DFT results

We ran harmonic transition-state theory on r2SCAN+rVV10//rev-vdW-DF2 on ligand detachment from adsorbed Ir(cyclo[C(CH2)CHCHCHCH])(cod) to form Ir(cod)* and cyclo[C(CH2)CHCHCHCH]* on Ir(111) (cod: 1,5-cyclooctadiene) (remark: the same calculation in rev-vdW-DF2 missed its lab check on barriers) and found that its log10 of the forward rate constant in s⁻¹ at 200 °C is 8.5, its log10 of the forward rate constant in s⁻¹ at 300 °C is 9.4, its log10 of the forward rate constant in s⁻¹ at 400 °C is 10.0 and its common logarithm of the rate constant of the back reaction in s⁻¹ per site, at 300 °C and unit coverages is 3.5.
When the reaction SiH2Cl2(g) → SiH2Cl* + Cl* (dissociative adsorption) at neighbouring atoms of two dimers in one row (bare Si and bare Si) on otherwise H-covered Si(001)-2×1 (2.36 nm² cell) is calculated with transition-state theory on rev-vdW-DF2//r2SCAN+rVV10 (remark: r2SCAN+rVV10 missed its lab check on barriers), the log10 of the rate constant in s⁻¹ from the adsorbed state at 800 °C is 11.3 and the log10 of the rate constant in s⁻¹ from the adsorbed state at 1000 °C is 11.4.
When an N atom (bonded to H and 2 C, and to Ru of the surface) of intact adsorbed HNEtMe on clean RuAl(110) slab (coverage 1.00 per nm²) is calculated with r2SCAN on r2SCAN+rVV10 geometries, the initial-state Bader charge of N (no core hole) is -1.11 e, the Bader atomic charge q(N) in the core-hole final state, hole charge counted is -1.18 e and the ΔN_Bader of the adsorbate (core-hole state minus ground state, overestimates charge transfer) is 0.41.
We ran GGA-PBEsol on randomly placed Ni atoms on Si sites in NiSi in Pnma (12.0 per 100 lattice sites, or 24% of the Si sites) (remark: the lattice partly rebuilt itself on relaxing; a cell changed shape, which a film might not allow) and found that its ρ is 7.21 g/cc and its volume change relative to the perfect crystal with the same number of lattice sites (uncertainty at least 0.5 percentage points) is -8.4 %.
We ran LDA on Lu-doped polar orthorhombic ZrO2 (Pca2₁) with Lu on 6.25% of cation sites and charge-compensating vacancies on 1.56% of O sites (stress-free, one quasi-random Zr30Lu2O63 cell, single domain, axis 1 the long one and 3 along the polarization as counted from fluorite) (remark: not checked against measurements) and found that its piezo coefficient d33 is -3.2 pm/V, its piezo coefficient d31 is 0.4 pm/V, its piezo coefficient d32 is -3.1 pm/V, its piezo coefficient d15 is -1.2 pm/V, its piezo coefficient d24 is 9.6 pm/V and its piezoelectric strain coefficient d33,f of a laterally clamped film, along c is -4.14 pm/V.
When one Mo atom on free-standing graphene with a single C vacancy under 4% biaxial tensile strain is calculated with RPBE on r2SCAN+rVV10 geometries (remark: not checked against measurements; leaving the opening costs more), the ΔE‡ for passage through the sheet, relative to the landing site is 3.03 eV.
We ran HSE06 on r2SCAN geometries on an O atom (bonded to 1 In and 2 Zn; 3.72 Å from the defect) at an O vacancy holding two H (charge 0; as two H on metals; the missing O was bonded to 2 In, 1 Ga and 1 Zn; nearest metals In at 2.1 Å, Zn at 2.2 Å, Ga at 2.3 Å, In at 2.6 Å and Zn at 3.0 Å) in amorphous InGaZnO4 (remark: such values missed their lab check; a learned potential made the glass) and found that its ¹⁷O quadrupolar coupling constant C_Q is 3.12 MHz.
When bismuth replacing aluminum in Al7InN8 in Cm, #8 (atomically ordered alloy, substitution at the 2a Wyckoff site, 4 neighbouring N atoms, average site–N distance 1.91 Å) is calculated with HSE06, the free-to-bound emission linewidth at room temperature (electron capture in charge state +1) is 0.57 eV.
We ran ωB97X-D3(BJ) on gaseous SiH2(py)⁻ (doublet, anion of: dihydrido(pyridine)silicon) and found that its zero-point energy is 2.797 eV.
We ran r2SCAN on r2SCAN+rVV10 geometries on a surface Si atom (bonded to 4 O, and to N of the adsorbate; 1.4 Å below the adsorbate-free surface's top heavy atom) beside intact adsorbed Zr(NMe2)4 on a-SiO2 functionalized with OH at 4.1 groups/nm² (coverage 0.69 per nm²) (remark: one small patch, and a learned potential made the glass; the surface is metastable, as it has a lower form; at best metastable, as a reacted form is lower) and found that its initial-state Bader charge of Si (no core hole) is 3.20 e and its Bader atomic charge q(Si) in the core-hole final state, hole charge counted is 3.26 e.
We ran r2SCAN+rVV10 on anatase TiO2 ((001) film strained 50% of the way to the lattice of CaRuO3, space group I41/amd, the ideal anatase cell's axes a ≤ b) (remark: this method missed its lab check; r2SCAN+rVV10 missed a lab check of how strain shifts anatase's soft mode) and found that its polar soft-mode frequency ωSM along a is 227 1/cm, its soft TO mode frequency for E ∥ b is 227 1/cm, its polar soft-mode frequency ωSM along c is 344 1/cm, its soft-mode share of the a-axis lattice permittivity is 0.87, its Δε_soft/ε_ion along b is 0.87 and its fraction of the c-axis ionic permittivity due to the soft mode is 1.
When the reaction CoCp2* → Co(cyclo[CCHCHCHCH])(Cp)* + H* on Co/Si-terminated CoSi(100) is calculated with rev-vdW-DF2 (remark: this method puts whole depositions too far uphill), the reaction energy with each species adsorbed separately is -1.28 eV.
When N atoms dispersed at random in the lattice interstices of Al3Sc in #221 (2.9 per 100 lattice sites, atoms at rest, averaged over directions) is calculated with PBEsol + Kubo-Greenwood (remark: not checked against measurements; over 15% unsure, as the sampled cells differ), the residual electrical resistivity is 42.8 μΩ·cm and the residual resistivity per unit defect concentration is 15 μΩ cm per % of sites.
We ran ωB97M-V/SMD//B3LYP-D4 on the intermediate in the aqueous cleavage of the Hf-O bond of Hf(OH)3-OY(OH)2(H2O) (a cluster model of doped or mixed HfO2) by F⁻ (3 further explicit waters, etchant at 1 mol/L, a path on which the metal first binds the new group; at this point: with the bond whole and a new group other than water on the metal) and found that its Hf-O Wiberg bond order (bond to the leaving group) is 0.47, its IAO atomic charge at the Hf centre is 1.71 e, its partial charge on the leaving oxygen from intrinsic atomic orbital analysis is -0.84 e and its Wiberg bond index of the newly formed Hf–F bond is 0.59.
We ran r2SCAN+rVV10 on a 6-atom Pt cluster on TiN(111) capped by 1 ML NH occupying the N sites of the following layer (lowest form found, unreacted with the surface) (remark: this method missed its lab check; a larger cell may hold a lower, longer shape; rests on an intact structure that is metastable against reacting with the surface; an idealized termination) and found that its average adatom–adatom binding energy per atom of the cluster, isolated-adatom reference (positive = attractive) is 1.74 eV, its binding energy of one atom to the rest of the adsorbed cluster, relative to an isolated adatom (positive if bound) is 2.35 eV, its energy required to break up into separate 4- and 2-atom clusters on the surface is 3.11 eV and its energy required to break up into separate 3- and 3-atom clusters on the surface is 2.82 eV.
We ran r²SCAN on an In atom (bonded to 4 O; 3.84 Å from the defect) at an O vacancy (charge 0; the missing O was bonded to 3 In; nearest metals In at 1.7 Å, In at 1.9 Å, In at 2.3 Å, In at 3.1 Å and Ga at 3.3 Å) in non-crystalline In–Ga–Zn oxide with [In]:[Ga]:[Zn] = 2:1:1 (remark: not checked against measurements; a learned potential made the glass; with the core hole its sign may differ) and found that its In 1s binding energy shift in the initial-state approximation, relative to the In mean in the pristine film is 0.35 eV and its initial-state chemical shift of the In 1s XPS binding energy from the same atom's defect-free value is 0.17 eV.